Calculated properties

orthorhombic HfTiMo in No. 63; PBE; density 9.78 g/cm³; energy above competing phases -13 meV/atom; cohesive energy 6.10 eV/atom; states at Fermi level 1.16 per eV per atom
tetragonal Ca3BN3 in No. 123; r2SCAN; density 2.82 g/cm³; energy above competing phases -52 meV/atom